CH3C(O)2CHC(CH2)O/Ru(10-11) / rev-vdW-DF2 / smallest bond length between C of the adsorbate and Ru of the surface: 2.16 Å / smallest bond length between O of the adsorbate and Ru of the surface: 2.02 Å / longest intra-adsorbate C-C bond length: 1.53 Å / largest C-O bond length inside the adsorbate: 1.45 Å